DFT results

[r2SCAN meta-GGA] AlCl3, Sn substituting for Al in a sheet, 1 in 8: ionization potential (IP) = 5.92 eV